{"formula": "anatase-type TiO2 with Hf occupying 1 of the Ti sites in 8 formula units", "case": "-2% biaxially strained (001) film, P-42m structure, axes as in the parent anatase cell, taking a ≤ b", "xc": "PBEsol", "remark": "the same calculation in PBEsol on the r2SCAN+rVV10 structure missed its lab check; its symmetry isn't settled", "high-frequency dielectric constant along a": 6.42, "high-frequency dielectric constant along b": 6.42, "ε^∞_cc": 5.78}